Computed values

## tetragonal Ti3Cr2C2N3 (space group I4mm)
DFT (PBEsol) results
a-axis lattice constant: 2.948 Å
c-axis length: 20.89 Å
mass per unit volume: 5.737 g cm⁻³
average distance from each atom to its closest neighbor: 2.055 Å
shortest Ti–X distance (X in the first shell): 2.064 Å
longest Ti–X distance (X = first-shell neighbor): 2.155 Å

## Mg6Si2NF (space group Fm-3m), -0.8% biaxial strain in the (111) plane
B3LYP results
volume: 16 A^3/atom

## rhombohedral Mg3Al2S5Se (space group R3)
SevenNet-l3i5 (machine-learned potential) results
Voigt–Reuss–Hill shear modulus: 17.90 GPa
polycrystalline Young's modulus (Hill): 46.73 GPa
elastic stiffness c11: 63.62 GPa
elastic stiffness c12: 27.34 GPa
elastic stiffness c13: 26.93 GPa
elastic stiffness c33: 70.64 GPa

## IrYF6 (space group R-3)
DFT (PBEsol) results
Voigt–Reuss–Hill shear modulus: 14.16 GPa
polycrystalline Young's modulus (Hill): 24.82 GPa
elastic stiffness c11: 24.63 GPa
elastic stiffness c12: -15.70 GPa
elastic stiffness c13: 7.24 GPa

## trigonal Mo2VS4Se2 (space group P3m1)
rMGGAC results
magnetization M: 0.1 μ_B/atom

## CaPb2Te3 (space group I4/mmm)
DFT (r2SCAN) results
formation energy per atom: -1.0 eV per atom

## cubic RuFeCoGa (space group F-43m)
r2SCAN-L results
density of states within about 0.2 eV of the Fermi energy: 0.645 states/eV per atom
average v_F: 2.558 10⁵ m/s
degree of spin polarisation around E_F: -12.34 %
maximum spin magnetic moment on a single atom: 2.838 μB

## tetragonal Ga2PtNiN (space group P4/mmm), at 10 gigapascals
hybrid DFT (HSE06) results
density of states within about 0.2 eV of the Fermi energy: 0.300 states/eV per atom
Voigt–Reuss–Hill shear modulus: 33.05 GPa
polycrystalline Young's modulus (Hill): 94.40 GPa
elastic stiffness c11: 244.4 GPa
elastic stiffness c12: 223.2 GPa
elastic stiffness c13: 149.9 GPa

## tetragonal Mg4Pd3In (space group P4/mmm), +2.4% strain applied along the [001] axis
WC results
density of states within about 0.2 eV of the Fermi energy: 0.329 states/eV per atom

## NiAs-type BaO (space group P6_3/mmc)
DFT (PBEsol) results
optical transition energy (median): 7.325 eV

## tetragonal YSc2InN (space group P4/mmm)
MACE-MPA-0 (machine-learned potential) results
volume: 19 A^3/atom

## Ta3NbMo2 (space group I4/mmm), I4/mmm order with 67% unlike pairs
TM results
formation energy per atom: -0.1 eV per atom

## tetragonal Ag4WO5 (space group I4/m), biaxially strained by -2% in the (001) plane
DFT (LDA) results
calculated electronic band gap: 0.0 eV

## cubic KHgH3 (space group Pm-3m)
DFT (r2SCAN) results
B_0: 47 GPa

## orthorhombic TaNb5P6 (space group Amm2), biaxially strained by -3% in the (100) plane
DFT (LDA) results
density of states within about 0.4 eV of the Fermi energy: 0.282 states/eV per atom
energy difference ΔE with respect to the unstrained lattice: 27.45 meV/atom
mean in-plane stress σ_∥ (positive = tensile): -9.858 GPa

## Au2CuBi (space group Fm-3m)
WC results
density of states within about 0.2 eV of the Fermi energy: 0.490 states/eV per atom
average v_F: 8.093 10⁵ m/s